Simulation summary

| Crystal | Space group | Functional | Result |
|---|---|---|---|
| GaZn₂Ni₅ | I4/mmm | DFT-r2SCAN | Ni 3d orbital occupancy per atom 9.0; Ni 3d-band center vs. EF (occupied states) -1.83 eV; Zn 3d orbital occupancy per atom 10; Zn 3d-band center vs. EF (occupied states) -7.52 eV; Ga 4s orbital occupancy per atom 1.3; Ga 4s-band center vs. EF (occupied states) -7.65 eV |
| In₆LaBa | Pmm2 | DFT-r2SCAN | In 5s orbital occupancy per atom 1.2; In 5s-band center vs. EF (occupied states) -5.15 eV; In 5p orbital occupancy per atom 2.0; In 5p-band center vs. EF (occupied states) -2.72 eV |
| LiNaRb₂Te₂ | Ibam | r²SCAN+rVV10 | Rb 4p orbital occupancy per atom 6.0; occupied Rb 4p band center relative to the valence band maximum -11.02 eV; Te 5s orbital occupancy per atom 1.8; occupied Te 5s band center relative to the valence band maximum -9.21 eV; Te 5p orbital occupancy per atom 5.3; occupied Te 5p band center relative to the valence band maximum -0.82 eV |
| KSnPS4 | P21/c | DFT-r2SCAN | S 3p orbital occupancy per atom 4.6; occupied S 3p band center relative to the valence band maximum -2.63 eV |
| CsYGeS3 | P21/m | r²SCAN+rVV10 | S 3p orbital occupancy per atom 4.8; occupied S 3p band center relative to the valence band maximum -2.39 eV |
| OsZnBa₂O₆ | Fm-3m | DFT-r2SCAN | Ba 5p orbital occupancy per atom 5.9; Ba 5p-band center vs. EF (occupied states) -11.63 eV; Zn 3d orbital occupancy per atom 9.9; Zn 3d-band center vs. EF (occupied states) -5.87 eV; Os 5d orbital occupancy per atom 5.1; Os 5d-band center vs. EF (occupied states) -5.29 eV |
| AuAgSr₂ | P2₁/m | DFT-r2SCAN | Ag 4d orbital occupancy per atom 9.9; Ag 4d-band center vs. EF (occupied states) -5.11 eV; Au 5d orbital occupancy per atom 9.9; Au 5d-band center vs. EF (occupied states) -4.65 eV |
| RaF₂ | Fm-3m | DFT-r2SCAN | F 2p orbital occupancy per atom 5.8; occupied F 2p band center relative to the valence band maximum -0.57 eV |
| SnZn₂Y | P4/mmm | DFT-r2SCAN | Y 4d orbital occupancy per atom 2.8; Y 4d-band center vs. EF (occupied states) -2.24 eV; Zn 3d orbital occupancy per atom 10; Zn 3d-band center vs. EF (occupied states) -7.43 eV; Sn 5s orbital occupancy per atom 1.5; Sn 5s-band center vs. EF (occupied states) -7.69 eV |
| C6H18Cl2O6P2Pd | Cc | r²SCAN+rVV10 | Pd 4d orbital occupancy per atom 9.0; occupied Pd 4d band center relative to the valence band maximum -1.82 eV; H 1s orbital occupancy per atom 0.7; occupied H 1s band center relative to the valence band maximum -4.79 eV; C 2p orbital occupancy per atom 3.0; occupied C 2p band center relative to the valence band maximum -4.87 eV |
| Ba3ZrF10 | Cmcm | DFT-r2SCAN | Ba 5p orbital occupancy per atom 5.9; occupied Ba 5p band center relative to the valence band maximum -8.31 eV; Zr 4d orbital occupancy per atom 1.5; occupied Zr 4d band center relative to the valence band maximum -2.63 eV; F 2p orbital occupancy per atom 5.7; occupied F 2p band center relative to the valence band maximum -1.21 eV |
| Ag₄BaTe₃ | P4/mmm | r²SCAN+rVV10 | Ag 4d orbital occupancy per atom 9.9; occupied Ag 4d band center relative to the valence band maximum -4.37 eV; Ba 5p orbital occupancy per atom 6.0; occupied Ba 5p band center relative to the valence band maximum -14.19 eV; Te 5s orbital occupancy per atom 1.8; occupied Te 5s band center relative to the valence band maximum -11.50 eV |